Calculations on Cs$_3$Tl$_2$I$_3$Br$_2$ [I4/mmm] with r2SCAN+rVV10 yield an electron mass m* in the basal (ab) plane of 0.51 m_0 and an electron effective mass along [001] of 0.47 m_0.
Calculations on Zn2GeAs4 [Pnma] with DFT-r2SCAN yield an average electron effective mass of 0.28 m_0.
With DFT-r2SCAN, we obtain for MnGe$_2$Te$_2$F$_2$ [P$\bar{4}$m2] a valence-band hole effective mass within the ab plane of 0.25 m_0.
Calculations on SrPd$_2$B$_2$C [I4/mmm] with DFT-r2SCAN yield a ΔE$_f$ of -0.43 eV/atom.